Relaxed structures from a DFT study of these cases:
- a 2-atom Sn cluster on α-cristobalite SiO2(101) with 2.4 OSiMe3 and 2.4 OH per nm²
- a single Sn adatom on α-cristobalite SiO2(101) with 2.4 OSiMe3 and 2.4 OH per nm²
- a 3-atom Sn cluster on α-cristobalite SiO2(101) with 2.4 OSiMe3 and 2.4 OH per nm²
- a 4-atom Sn cluster on α-cristobalite SiO2(101) with 2.4 OSiMe3 and 2.4 OH per nm²
- a 5-atom Sn cluster on α-cristobalite SiO2(101) with 2.4 OSiMe3 and 2.4 OH per nm²
- a 6-atom Sn cluster on α-cristobalite SiO2(101) with 2.4 OSiMe3 and 2.4 OH per nm²

They can include metastable forms and reference structures, such as a clean host or a free molecule. Learned potentials proposed many of the starting structures, and made any amorphous part.

A slab (C12H48O64Si36Sn5), relaxed in rev-vdW-DF2 with the first 40 atoms held:
165
Lattice="12.8567 0 0 -2.0524 12.6918 0 0 0 30.6" pbc="T T F"
H 7.08 2.814 2
H 3.353 5.987 2
H -0.375 9.16 2
H 8.755 12.333 2
H 1.73 0.184 2.474
H 10.859 3.357 2.474
H 7.132 6.53 2.474
H 3.405 9.703 2.474
O 5.86 1.102 3.332
O 2.133 4.275 3.332
O 11.262 7.448 3.332
O 7.535 10.621 3.332
Si 6.589 2.542 3.355
Si 2.862 5.715 3.355
Si -0.866 8.888 3.355
Si 8.264 12.061 3.355
Si 2.254 0.294 3.843
O 9.266 0.518 3.774
Si 11.383 3.467 3.843
O 5.539 3.691 3.774
Si 7.656 6.64 3.843
O 1.812 6.864 3.774
Si 3.929 9.813 3.843
O 10.942 10.037 3.774
O 0 2.816 3.898
O 9.129 5.989 3.898
O 5.402 9.162 3.898
O 1.675 12.335 3.898
Si 5.232 0.017 4.345
O 2.383 1.84 4.29
Si 1.505 3.19 4.345
O 11.512 5.013 4.29
Si 10.634 6.363 4.345
O 7.785 8.186 4.29
Si 6.907 9.536 4.345
O 4.058 11.358 4.29
O 7.806 2.577 4.414
O 4.078 5.75 4.414
O 0.351 8.923 4.414
O 9.48 12.096 4.414
Si 9.105 1.719 4.851
O 10.419 2.672 4.892
Si 5.378 4.889 4.863
O 6.689 5.847 4.892
Si 1.648 8.064 4.859
O 2.964 9.015 4.893
Si 10.779 11.23 4.876
O -0.766 12.191 4.892
O 10.679 7.016 5.839
O 5.269 0.637 5.85
O 1.531 3.803 5.863
O 6.922 10.167 5.854
O 8.875 1.104 6.33
O 1.407 7.466 6.347
O 5.181 4.276 6.354
O 10.589 10.622 6.375
O 9.645 5.051 7.22
O 0.532 1.863 7.338
Si 10.262 6.554 7.339
O 5.875 8.216 7.267
O 2.134 11.391 7.283
Si 4.842 0.187 7.351
Si 1.143 3.368 7.383
Si 6.496 9.717 7.358
O 11.13 0.536 7.642
O 3.64 6.871 7.647
O 7.411 3.738 7.737
Si 9.629 1.135 7.765
Si 5.893 4.305 7.816
Si 2.146 7.49 7.793
O -0.095 10.044 7.829
O 3.716 1.203 7.934
O 9.124 7.546 7.943
Si -1.608 10.638 7.87
O 0.014 4.365 8.005
O 5.373 10.714 7.99
O 6.13 0.267 8.336
Si 12.573 0.858 8.329
Si 8.915 4.048 8.276
O 11.549 6.615 8.325
Si 5.102 7.202 8.281
O 9.744 2.652 8.354
O 2.44 3.459 8.361
O 5.954 5.823 8.415
O 2.261 8.999 8.402
O 7.773 9.779 8.354
Si 1.411 10.389 8.351
O -1.515 12.155 8.463
O 8.766 0.217 8.775
O 5.043 3.36 8.818
O 1.301 6.573 8.822
Si 3.655 2.514 8.897
Si -0.081 5.718 8.91
Si 8.977 8.847 8.921
O 10.348 9.726 8.869
Si 5.323 12.073 8.896
O 12.431 1.459 9.842
O 8.962 4.658 9.789
O 4.995 7.811 9.792
H 12.01 2.331 9.942
H 4.532 8.661 9.895
O 1.452 10.994 9.869
H 8.454 5.467 9.966
H 1.07 11.874 10.028
O 3.42 2.033 10.425
O 8.655 8.35 10.42
O -0.314 5.35 10.468
O 5.139 11.744 10.468
H -0.104 8.47 10.634
H 7.934 2.195 10.676
H 6.196 1.923 10.943
H 3.587 5.157 10.894
H 11.027 8.099 10.872
H 6.75 5.981 11.239
H 10.008 0.168 11.32
C -0.84 8.049 11.338
C 7.194 1.799 11.388
H 5.099 4.376 11.415
H 6.232 9.858 11.373
H 0.85 3.579 11.507
C 4.043 4.534 11.679
Si 7.572 0.012 11.806
Si -0.33 6.328 11.845
Si 3.212 2.869 11.875
H 2.105 6.854 11.871
Si 7.924 8.077 11.901
C 7.449 6.273 12.04
H 0.954 1.914 12.109
H 8.296 5.575 12.058
C 1.379 2.926 12.214
H 5.493 8.458 12.175
H -0.842 8.706 12.223
C 6.382 9.104 12.156
C 7.35 12.578 12.196
H 7.25 2.432 12.29
H 7.659 11.573 12.515
H 4.015 5.107 12.618
H 10.356 5.368 12.603
C 1.369 6.499 12.609
H 3.399 12.006 12.866
H 9.656 0.586 13.01
C 11.364 5.471 13.031
H 6.903 6.143 12.99
H 1.744 5.575 13.062
H 6.447 9.624 13.123
H 9.45 9.589 13.148
Sn -1.002 11.676 13.062
H 5.135 1.956 13.199
H 1.172 3.274 13.238
H 11.737 4.458 13.247
H 10.041 7.91 13.246
C 9.14 8.535 13.246
C 4.45 12.044 13.189
H 3.724 0.872 13.279
C 4.04 1.927 13.258
H 1.301 7.262 13.405
H 4.751 11.025 13.469
H 11.285 6.01 13.989
H 4.505 12.675 14.089
H 3.742 2.379 14.219
H 8.645 8.427 14.224
Sn 0.946 10.414 14.702
Sn 10.756 12.102 15.644
Sn -1.334 9.4 16.051
Sn 0.578 12.661 16.387

A slab (C12H48O64Si36Sn6), relaxed in r2SCAN+rVV10 with the first 40 atoms held:
166
Lattice="12.8567 0 0 -2.0524 12.6918 0 0 0 30.6" pbc="T T F"
H 7.08 2.814 2
H 3.353 5.987 2
H -0.375 9.16 2
H 8.755 12.333 2
H 1.73 0.184 2.474
H 10.859 3.357 2.474
H 7.132 6.53 2.474
H 3.405 9.703 2.474
O 5.86 1.102 3.332
O 2.133 4.275 3.332
O 11.262 7.448 3.332
O 7.535 10.621 3.332
Si 6.589 2.542 3.355
Si 2.862 5.715 3.355
Si -0.866 8.888 3.355
Si 8.264 12.061 3.355
Si 2.254 0.294 3.843
O 9.266 0.518 3.774
Si 11.383 3.467 3.843
O 5.539 3.691 3.774
Si 7.656 6.64 3.843
O 1.812 6.864 3.774
Si 3.929 9.813 3.843
O 10.942 10.037 3.774
O 0 2.816 3.898
O 9.129 5.989 3.898
O 5.402 9.162 3.898
O 1.675 12.335 3.898
Si 5.232 0.017 4.345
O 2.383 1.84 4.29
Si 1.505 3.19 4.345
O 11.512 5.013 4.29
Si 10.634 6.363 4.345
O 7.785 8.186 4.29
Si 6.907 9.536 4.345
O 4.058 11.358 4.29
O 7.806 2.577 4.414
O 4.078 5.75 4.414
O 0.351 8.923 4.414
O 9.48 12.096 4.414
Si 9.103 1.722 4.835
Si 5.377 4.891 4.848
Si 1.648 8.068 4.841
O 10.41 2.671 4.867
O 6.681 5.846 4.867
O 2.957 9.016 4.867
Si 10.778 11.235 4.854
O -0.774 12.191 4.867
O 5.278 0.64 5.834
O 1.528 3.804 5.849
O 10.674 7.004 5.828
O 6.931 10.155 5.844
O 8.881 1.116 6.308
O 5.188 4.294 6.336
O 1.431 7.484 6.327
O 10.589 10.64 6.345
O 9.614 5.078 7.226
Si 4.849 0.198 7.324
O 0.498 1.894 7.305
Si 10.254 6.561 7.322
O 5.882 8.237 7.276
Si 6.514 9.723 7.345
O 2.138 11.414 7.252
Si 1.131 3.379 7.358
O 11.108 0.569 7.636
Si 9.613 1.16 7.742
O 7.384 3.769 7.744
O 3.637 6.934 7.67
Si 5.872 4.327 7.801
Si 2.141 7.527 7.775
O -0.098 10.101 7.777
Si -1.607 10.672 7.824
O 3.74 1.224 7.89
O 9.145 7.576 7.909
O 0.03 4.389 7.978
O 5.408 10.735 7.953
O 6.13 0.258 8.302
Si 12.557 0.882 8.288
O 9.712 2.673 8.309
O 2.424 3.442 8.325
Si 8.889 4.062 8.26
O 11.543 6.611 8.288
Si 5.106 7.229 8.276
O 7.789 9.779 8.33
Si 1.399 10.424 8.304
O 5.922 5.839 8.387
O 2.221 9.031 8.372
O -1.537 12.186 8.4
O 8.744 0.251 8.741
O 5.007 3.391 8.788
O 1.286 6.601 8.773
O 10.364 9.753 8.811
Si 3.645 2.52 8.852
Si -0.08 5.741 8.864
Si 9.01 8.871 8.876
Si 5.327 12.082 8.851
O 12.441 1.48 9.791
O 8.945 4.648 9.77
O 5.04 7.821 9.787
O 1.424 11.048 9.802
H 12.056 2.354 9.907
H 4.641 8.687 9.921
H 1.063 11.931 9.936
H 8.419 5.425 9.984
O 3.396 2.008 10.356
O -0.311 5.39 10.416
O 8.732 8.382 10.373
O 5.137 11.728 10.406
H 7.674 2.184 10.644
H 0.001 8.49 10.567
H 5.982 1.772 10.94
H 11.145 8.177 10.853
H 3.823 4.985 11.112
H 6.797 6.1 11.13
H 9.889 0.423 11.283
C -0.719 8.098 11.292
H 6.358 9.888 11.271
C 6.987 1.728 11.363
H 0.902 3.598 11.422
H 5.213 4.061 11.687
H 2.197 6.774 11.686
Si -0.247 6.365 11.771
Si 8.021 8.123 11.845
Si 5.452 12.671 11.752
Si 3.177 2.693 11.861
C 4.159 4.279 11.876
H 0.855 1.948 12.041
H 8.278 5.607 12.003
C 7.475 6.345 11.955
C 1.356 2.914 12.139
C 6.521 9.193 12.094
C 7.28 12.685 12.12
H 5.625 8.579 12.196
H -0.683 8.759 12.161
H 7.007 2.352 12.262
H 7.69 11.697 12.325
C 1.484 6.457 12.451
H 10.448 5.505 12.62
H 4.092 4.793 12.84
H 3.41 11.818 12.832
H 1.83 5.513 12.871
H 6.881 6.223 12.866
H 3.386 0.514 13.004
H 9.524 0.62 12.997
C 11.47 5.558 13.001
H 9.618 9.572 13.04
H 6.632 9.777 13.01
H 1.164 3.293 13.146
C 4.456 11.916 13.129
H 4.889 1.43 13.161
C 3.804 1.514 13.151
H 11.802 4.534 13.191
H 1.507 7.206 13.248
H 10.125 7.887 13.18
C 9.259 8.547 13.169
H 4.825 10.917 13.366
H 11.455 6.088 13.957
H 4.495 12.515 14.041
H 3.488 1.856 14.141
H 8.778 8.489 14.15
Sn 8.317 2.584 15.475
Sn 6.051 4.063 15.586
Sn 3.572 5.642 15.827
Sn 4.041 8.472 15.756
Sn 6.278 6.95 15.889
Sn 8.741 5.348 16.079

A slab (C12H48O64Si36Sn6), relaxed in r2SCAN+rVV10 with the first 40 atoms held:
166
Lattice="12.8567 0 0 -2.0524 12.6918 0 0 0 30.6" pbc="T T F"
H 7.08 2.814 2
H 3.353 5.987 2
H -0.375 9.16 2
H 8.755 12.333 2
H 1.73 0.184 2.474
H 10.859 3.357 2.474
H 7.132 6.53 2.474
H 3.405 9.703 2.474
O 5.86 1.102 3.332
O 2.133 4.275 3.332
O 11.262 7.448 3.332
O 7.535 10.621 3.332
Si 6.589 2.542 3.355
Si 2.862 5.715 3.355
Si -0.866 8.888 3.355
Si 8.264 12.061 3.355
Si 2.254 0.294 3.843
O 9.266 0.518 3.774
Si 11.383 3.467 3.843
O 5.539 3.691 3.774
Si 7.656 6.64 3.843
O 1.812 6.864 3.774
Si 3.929 9.813 3.843
O 10.942 10.037 3.774
O 0 2.816 3.898
O 9.129 5.989 3.898
O 5.402 9.162 3.898
O 1.675 12.335 3.898
Si 5.232 0.017 4.345
O 2.383 1.84 4.29
Si 1.505 3.19 4.345
O 11.512 5.013 4.29
Si 10.634 6.363 4.345
O 7.785 8.186 4.29
Si 6.907 9.536 4.345
O 4.058 11.358 4.29
O 7.806 2.577 4.414
O 4.078 5.75 4.414
O 0.351 8.923 4.414
O 9.48 12.096 4.414
Si 9.103 1.722 4.835
Si 5.377 4.891 4.849
Si 1.649 8.069 4.84
O 10.41 2.671 4.867
O 6.681 5.845 4.867
O 2.957 9.016 4.866
Si 10.778 11.235 4.854
O -0.774 12.191 4.866
O 5.281 0.639 5.835
O 1.519 3.805 5.848
O 10.671 6.999 5.83
O 6.941 10.154 5.844
O 8.879 1.118 6.309
O 5.185 4.295 6.338
O 1.432 7.487 6.325
O 10.588 10.641 6.345
O 9.606 5.079 7.24
O 2.118 11.422 7.244
Si 4.84 0.201 7.323
O 0.482 1.901 7.307
Si 10.247 6.563 7.324
O 5.884 8.233 7.264
Si 6.513 9.72 7.34
Si 1.119 3.384 7.358
O 11.097 0.568 7.647
Si 9.601 1.159 7.748
O 7.376 3.766 7.745
O 3.639 6.942 7.671
Si 5.866 4.33 7.805
Si 2.143 7.534 7.772
O -0.106 10.1 7.786
Si -1.615 10.675 7.827
O 3.738 1.238 7.881
O 9.14 7.583 7.902
O 5.398 10.733 7.928
O 0.021 4.396 7.982
O 6.113 0.245 8.312
Si 12.548 0.885 8.291
O 9.698 2.671 8.318
O 2.413 3.449 8.322
Si 8.878 4.061 8.269
O 11.537 6.618 8.289
Si 5.109 7.234 8.275
O 7.775 9.776 8.341
Si 1.392 10.43 8.303
O 5.922 5.843 8.386
O 2.218 9.04 8.367
O -1.542 12.19 8.398
O 8.727 0.247 8.741
O 4.996 3.403 8.796
O 1.285 6.608 8.765
O 10.351 9.762 8.814
Si 5.316 12.068 8.844
Si 3.635 2.529 8.85
Si -0.082 5.752 8.864
Si 9.003 8.871 8.879
O 12.435 1.481 9.796
O 8.922 4.641 9.783
O 5.052 7.835 9.781
O 1.426 11.06 9.799
H 12.056 2.357 9.913
H 4.662 8.705 9.913
H 1.064 11.942 9.931
H 8.429 5.443 9.982
O 3.376 2.008 10.347
O -0.303 5.42 10.422
O 8.732 8.366 10.372
O 5.137 11.679 10.393
H 0.055 8.53 10.488
H 7.637 2.152 10.678
H 11.21 8.227 10.845
H 5.951 1.684 10.915
C -0.637 8.156 11.248
H 9.877 0.343 11.257
H 3.922 4.916 11.323
H 6.854 6.066 11.296
H 6.385 9.882 11.334
C 6.944 1.661 11.367
H 0.929 3.63 11.427
H 2.283 6.767 11.53
Si -0.156 6.43 11.747
Si 5.441 12.613 11.748
Si 3.154 2.612 11.884
H 5.254 3.897 11.866
Si 8.076 8.136 11.874
H 0.792 1.979 12.033
C 4.205 4.144 12.043
H 8.417 5.636 12.041
C 1.341 2.917 12.142
C 7.589 6.346 12.059
H -0.567 8.835 12.101
C 6.542 9.154 12.129
C 7.269 12.643 12.112
H 5.658 8.517 12.175
H 6.915 2.265 12.278
C 1.604 6.498 12.343
H 7.678 11.663 12.361
H 10.56 5.639 12.702
H 3.255 0.334 12.83
H 1.945 5.559 12.775
H 3.419 11.692 12.811
H 9.516 0.615 12.96
H 4.127 4.581 13.042
C 11.597 5.675 13.041
H 7.085 6.225 13.023
H 9.649 9.677 12.986
H 4.773 1.19 13.119
C 3.691 1.303 13.087
H 1.691 7.271 13.111
H 10.227 8.017 13.141
C 9.336 8.641 13.147
H 6.618 9.697 13.073
C 4.452 11.849 13.126
H 1.16 3.299 13.15
H 11.914 4.647 13.237
H 4.86 10.881 13.416
H 11.626 6.22 13.988
H 4.441 12.488 14.013
H 3.353 1.56 14.094
H 8.888 8.58 14.143
Sn 8.778 3.391 14.636
Sn 6.157 3.211 15.827
Sn 8.645 1.057 16.332
Sn 8.247 5.721 16.257
Sn 10.732 3.621 16.743
Sn 8.114 3.381 17.949

A slab (C12H48O64Si36Sn6), relaxed in r2SCAN+rVV10 with the first 40 atoms held:
166
Lattice="12.8567 0 0 -2.0524 12.6918 0 0 0 30.6" pbc="T T F"
H 7.08 2.814 2
H 3.353 5.987 2
H -0.375 9.16 2
H 8.755 12.333 2
H 1.73 0.184 2.474
H 10.859 3.357 2.474
H 7.132 6.53 2.474
H 3.405 9.703 2.474
O 5.86 1.102 3.332
O 2.133 4.275 3.332
O 11.262 7.448 3.332
O 7.535 10.621 3.332
Si 6.589 2.542 3.355
Si 2.862 5.715 3.355
Si -0.866 8.888 3.355
Si 8.264 12.061 3.355
Si 2.254 0.294 3.843
O 9.266 0.518 3.774
Si 11.383 3.467 3.843
O 5.539 3.691 3.774
Si 7.656 6.64 3.843
O 1.812 6.864 3.774
Si 3.929 9.813 3.843
O 10.942 10.037 3.774
O 0 2.816 3.898
O 9.129 5.989 3.898
O 5.402 9.162 3.898
O 1.675 12.335 3.898
Si 5.232 0.017 4.345
O 2.383 1.84 4.29
Si 1.505 3.19 4.345
O 11.512 5.013 4.29
Si 10.634 6.363 4.345
O 7.785 8.186 4.29
Si 6.907 9.536 4.345
O 4.058 11.358 4.29
O 7.806 2.577 4.414
O 4.078 5.75 4.414
O 0.351 8.923 4.414
O 9.48 12.096 4.414
Si 9.103 1.722 4.836
Si 5.377 4.891 4.848
Si 1.649 8.069 4.84
O 10.41 2.671 4.867
O 6.681 5.845 4.867
O 2.957 9.016 4.866
Si 10.778 11.235 4.854
O -0.774 12.191 4.866
O 5.279 0.64 5.835
O 1.519 3.805 5.849
O 10.671 6.998 5.83
O 6.943 10.155 5.843
O 8.882 1.118 6.311
O 5.182 4.295 6.337
O 1.433 7.486 6.325
O 10.588 10.64 6.345
O 9.619 5.074 7.246
O 2.125 11.416 7.24
Si 4.844 0.196 7.323
O 0.49 1.897 7.31
Si 10.255 6.559 7.326
O 5.896 8.226 7.262
Si 6.52 9.715 7.338
Si 1.126 3.381 7.361
O 11.102 0.571 7.649
O 7.38 3.766 7.731
O 3.646 6.944 7.664
Si 9.604 1.156 7.75
Si 5.869 4.326 7.8
Si 2.149 7.532 7.77
O -0.103 10.099 7.78
Si -1.611 10.673 7.825
O 3.741 1.226 7.893
O 9.146 7.576 7.909
O 5.401 10.723 7.926
O 0.029 4.39 7.993
O 6.122 0.24 8.306
Si 12.554 0.884 8.294
O 9.695 2.666 8.327
O 2.424 3.444 8.32
Si 8.878 4.059 8.268
O 11.548 6.617 8.286
Si 5.115 7.23 8.272
O 7.783 9.774 8.336
Si 1.395 10.427 8.299
O 5.923 5.836 8.388
O 2.221 9.037 8.368
O -1.539 12.187 8.399
O 8.733 0.236 8.74
O 5.007 3.392 8.791
O 1.296 6.602 8.764
O 10.358 9.757 8.813
Si 5.321 12.059 8.84
Si 3.643 2.524 8.853
Si -0.073 5.751 8.867
Si 9.008 8.869 8.879
O 12.445 1.477 9.8
O 8.907 4.641 9.781
O 5.055 7.833 9.777
O 1.428 11.059 9.794
H 12.066 2.353 9.919
H 4.673 8.707 9.907
H 1.057 11.938 9.926
H 8.413 5.444 9.973
O 3.387 2.015 10.355
O -0.297 5.43 10.427
O 8.733 8.37 10.374
O 5.137 11.666 10.387
H 0.074 8.544 10.482
H 7.65 2.138 10.681
H 11.228 8.242 10.831
H 5.957 1.676 10.887
C -0.622 8.171 11.239
H 9.867 0.3 11.274
H 3.927 4.951 11.279
C 6.942 1.649 11.357
H 0.94 3.643 11.425
H 6.88 6.065 11.352
H 6.378 9.876 11.351
H 2.295 6.8 11.524
Si -0.143 6.448 11.746
Si 5.424 12.598 11.746
H 5.271 3.936 11.802
Si 3.177 2.649 11.883
Si 8.091 8.149 11.884
C 4.226 4.186 12
H 8.471 5.655 12.046
H 0.824 1.997 12.05
C 1.363 2.942 12.147
C 7.635 6.355 12.091
H -0.556 8.854 12.09
C 6.538 9.139 12.137
C 7.248 12.619 12.132
H 5.665 8.485 12.162
H 6.896 2.253 12.267
C 1.62 6.52 12.336
H 7.647 11.641 12.401
H 10.577 5.67 12.724
H 1.967 5.58 12.76
H 3.374 11.712 12.777
H 3.292 0.402 12.908
H 9.495 0.604 12.97
H 4.172 4.633 12.997
H 9.659 9.726 12.952
H 4.816 1.265 13.142
C 3.733 1.38 13.119
C 11.617 5.705 13.052
H 7.163 6.229 13.07
H 1.703 7.287 13.111
H 10.249 8.075 13.14
C 9.353 8.693 13.138
H 6.593 9.668 13.09
C 4.409 11.83 13.101
H 1.181 3.333 13.152
H 11.932 4.678 13.255
H 4.789 10.843 13.364
H 11.656 6.258 13.994
H 4.411 12.443 14.007
H 3.41 1.676 14.121
H 8.914 8.651 14.139
Sn 8.698 3.34 14.591
Sn 6.181 3.35 15.984
Sn 8.559 5.699 16.241
Sn 8.508 1.017 16.32
Sn 10.835 3.318 16.526
Sn 8.306 3.393 17.945

A slab (C12H48O64Si36Sn6), relaxed in r2SCAN+rVV10 with the first 40 atoms held:
166
Lattice="12.8567 0 0 -2.0524 12.6918 0 0 0 30.6" pbc="T T F"
H 7.08 2.814 2
H 3.353 5.987 2
H -0.375 9.16 2
H 8.755 12.333 2
H 1.73 0.184 2.474
H 10.859 3.357 2.474
H 7.132 6.53 2.474
H 3.405 9.703 2.474
O 5.86 1.102 3.332
O 2.133 4.275 3.332
O 11.262 7.448 3.332
O 7.535 10.621 3.332
Si 6.589 2.542 3.355
Si 2.862 5.715 3.355
Si -0.866 8.888 3.355
Si 8.264 12.061 3.355
Si 2.254 0.294 3.843
O 9.266 0.518 3.774
Si 11.383 3.467 3.843
O 5.539 3.691 3.774
Si 7.656 6.64 3.843
O 1.812 6.864 3.774
Si 3.929 9.813 3.843
O 10.942 10.037 3.774
O 0 2.816 3.898
O 9.129 5.989 3.898
O 5.402 9.162 3.898
O 1.675 12.335 3.898
Si 5.232 0.017 4.345
O 2.383 1.84 4.29
Si 1.505 3.19 4.345
O 11.512 5.013 4.29
Si 10.634 6.363 4.345
O 7.785 8.186 4.29
Si 6.907 9.536 4.345
O 4.058 11.358 4.29
O 7.806 2.577 4.414
O 4.078 5.75 4.414
O 0.351 8.923 4.414
O 9.48 12.096 4.414
Si 9.103 1.722 4.834
Si 5.377 4.892 4.848
Si 1.648 8.068 4.841
O 10.41 2.671 4.867
O 6.681 5.846 4.867
O 2.957 9.015 4.867
Si 10.778 11.235 4.854
O -0.774 12.191 4.866
O 5.278 0.639 5.834
O 1.531 3.804 5.848
O 10.674 7.002 5.829
O 6.926 10.155 5.845
O 8.878 1.116 6.306
O 5.193 4.295 6.337
O 1.429 7.485 6.327
O 10.59 10.639 6.345
O 9.61 5.079 7.229
Si 4.847 0.198 7.324
O 0.494 1.894 7.3
Si 10.251 6.562 7.323
O 5.877 8.239 7.275
Si 6.51 9.725 7.346
O 2.135 11.414 7.253
Si 1.128 3.378 7.355
O 11.106 0.566 7.63
Si 9.612 1.159 7.739
O 3.634 6.934 7.668
O 7.383 3.772 7.759
Si 5.87 4.329 7.805
Si 2.138 7.527 7.775
O -0.099 10.101 7.779
Si -1.608 10.673 7.825
O 3.737 1.225 7.887
O 9.143 7.579 7.907
O 0.027 4.393 7.966
O 5.405 10.735 7.96
O 6.127 0.258 8.302
Si 12.554 0.882 8.283
O 9.714 2.673 8.303
O 2.417 3.439 8.328
Si 8.892 4.062 8.266
O 11.54 6.612 8.29
Si 5.1 7.231 8.277
O 7.786 9.779 8.329
Si 1.397 10.424 8.306
O 5.917 5.842 8.389
O 2.22 9.031 8.371
O -1.538 12.187 8.398
O 8.743 0.252 8.738
O 5.002 3.393 8.787
O 1.282 6.603 8.774
O 10.361 9.755 8.811
Si 3.641 2.519 8.851
Si -0.082 5.739 8.86
Si 9.007 8.873 8.875
Si 5.325 12.086 8.854
O 12.433 1.482 9.785
O 8.963 4.642 9.777
O 5.033 7.829 9.785
O 1.425 11.048 9.804
H 12.041 2.353 9.899
H 4.623 8.691 9.914
H 1.069 11.932 9.939
H 8.426 5.405 10.008
O 3.394 2.004 10.354
O -0.312 5.371 10.408
O 8.729 8.384 10.373
O 5.137 11.745 10.413
H 7.68 2.203 10.61
H -0.033 8.461 10.591
H 5.992 1.793 10.926
H 11.109 8.146 10.866
H 6.771 6.112 11.034
H 3.755 4.991 11.054
H 9.907 0.43 11.239
H 6.366 9.909 11.247
C 7 1.755 11.34
C -0.757 8.064 11.309
H 0.875 3.562 11.424
H 5.17 4.115 11.641
Si 7.524 0.011 11.744
C 4.112 4.312 11.833
Si -0.287 6.327 11.777
H 2.156 6.755 11.764
Si 7.992 8.112 11.83
Si 3.169 2.703 11.852
C 7.401 6.346 11.899
H 0.862 1.908 12.034
H 8.187 5.596 12.003
C 9.356 0.028 12.092
C 1.344 2.883 12.137
C 6.522 9.224 12.079
H 7.027 2.389 12.232
H 5.612 8.634 12.202
H -0.726 8.718 12.184
H 7.711 11.736 12.323
C 1.423 6.422 12.503
H 10.394 5.434 12.562
H 4.039 4.848 12.784
H 6.75 6.24 12.773
H 9.557 0.679 12.949
H 1.767 5.478 12.923
H 3.45 11.856 12.869
H 3.434 0.547 13.028
C 11.409 5.485 12.963
H 6.659 9.819 12.983
H 1.147 3.252 13.147
H 11.746 4.458 13.13
H 9.616 9.489 13.077
H 4.92 1.495 13.152
C 3.833 1.557 13.154
H 10.066 7.785 13.19
C 9.224 8.473 13.178
C 4.498 11.973 13.151
H 1.417 7.161 13.31
H 4.88 10.987 13.418
H 11.37 5.983 13.934
H 4.54 12.604 14.042
H 3.521 1.909 14.142
H 8.722 8.411 14.15
Sn 8.71 2.97 15.286
Sn 6.265 4.151 15.389
Sn 3.85 8.306 15.677
Sn 3.703 5.448 15.868
Sn 6.244 7.045 15.9
Sn 8.706 5.596 16.412
